Calculated properties

Calculations on BaTeCl (Cmce) with HSE yield a calculated E_gap of 1.51 eV.
With r²SCAN+rVV10, we obtain for Mg2TeSe (I-42d) a shear modulus of 15 GPa and a Young modulus of 41 GPa.
With r²SCAN, we obtain for CaNi4Ga6 (21-30) (P-6m2, No. 187) (NSP calculation) an E_surf of 1.26 J/m2.
Calculations on the (30-1) surface of Ca3Mg5F16 (P21/c) with r²SCAN+rVV10 (remark: perhaps lowered by a distortion) yield an E_surf of 0.83 J/m2.